Task: estimate the LDA result for CaBa2Si6 (P-3m1) (remark: doubtful: it includes the strain energy of another functional's geometry).
Answer: formation enthalpy -0.43 eV/atom

Task: estimate the r2SCAN result for FeNaF3 (Cmcm) (ferromagnetically ordered) (remark: doubtful: it includes the strain energy of another functional's geometry).
Answer: formation enthalpy -2.61 eV/atom

Task: estimate the WC result for MoHfC (P3m1) (remark: doubtful: it includes the strain energy of another functional's geometry).
Answer: formation enthalpy -0.47 eV/atom

Task: estimate the LDA result for MgHg2Te3 (Imm2) (remark: doubtful: it includes the strain energy of another functional's geometry).
Answer: formation enthalpy -0.33 eV/atom

Task: estimate the PBE result for SrAl2ZrO6 (I-42m) (remark: doubtful: it includes the strain energy of another functional's geometry).
Answer: formation enthalpy -3.00 eV/atom

Task: estimate the PET-MAD-S 1.6+D3(BJ) (machine-learned potential) result for GaYP2 (P3m1).
Answer: formation enthalpy -0.73 eV/atom

Q: What does LDA give for ScGe2SbS5 (P3m1) (remark: doubtful: it includes the strain energy of another functional's geometry)?
A: The formation enthalpy is -0.80 eV/atom.

Q: What does vdW-DF-cx give for TaMoSe4 (P-6m2)?
A: The formation enthalpy is -0.76 eV/atom.

Q: What does vdW-DF give for Li5Sn7 (I4mm)?
A: The formation enthalpy is -0.15 eV/atom.

Q: What does SevenNet-0 (machine-learned potential) give for Ni2ThH2 (P6/mmm)?
A: The formation enthalpy is -0.42 eV/atom.

Q: What does MACE-MPA-0+D3(BJ) (machine-learned potential) give for Al2CdTe4 (Fd-3m)?
A: The formation enthalpy is -0.35 eV/atom.

Q: What does LDA give for AlMn2V (Pm-3m) (remark: doubtful: it includes the strain energy of another functional's geometry)?
A: The formation enthalpy is -0.26 eV/atom.

Task: estimate the SevenNet-0 (machine-learned potential) result for Ge2ZrSiO6 (P4/mmm).
Answer: formation enthalpy -1.78 eV/atom

Q: What does PBE give for ordered Sn0.5Ge0.5Te (R-3m)?
A: The formation enthalpy is -0.17 eV/atom.

Q: What does optB88-vdW give for ScGaBN3 (P3m1) (remark: doubtful: it includes the strain energy of another functional's geometry)?
A: The formation enthalpy is -0.98 eV/atom.

Q: What does MACE-MPA-0 (machine-learned potential) give for D019 Ti3Ga (P63/mmc)?
A: The formation enthalpy is -0.33 eV/atom.

Task: estimate the PET-OMat-S+D3(BJ) (machine-learned potential) result for Mo4SSe4Te3 (P3m1).
Answer: formation enthalpy -0.54 eV/atom

Q: What does PBEsol give for an atomically thin sheet of TiSSe?
A: The formation enthalpy is -1.23 eV/atom.

Q: What does PBEsol give for NbSiC2 (P3m1)?
A: The formation enthalpy is 0.05 eV/atom.

Task: estimate the PBEsol result for MnLi2F4 (Cmmm).
Answer: formation enthalpy -2.64 eV/atom

Task: estimate the PBE result for HfWS2Se2 (P-6m2) (remark: doubtful: it includes the strain energy of another functional's geometry).
Answer: formation enthalpy -0.90 eV/atom

Q: What does RPBE give for HfMo3N4 (P2/m) (remark: doubtful: it includes the strain energy of another functional's geometry)?
A: The formation enthalpy is -0.46 eV/atom.

Task: estimate the rSCAN result for ordered GeSe0.5Te0.5 (P4/mmm) (remark: doubtful: it includes the strain energy of another functional's geometry).
Answer: formation enthalpy -0.03 eV/atom

Q: What does PBE give for YSc6InN8 (Pm) (remark: doubtful: it includes the strain energy of another functional's geometry)?
A: The formation enthalpy is -1.57 eV/atom.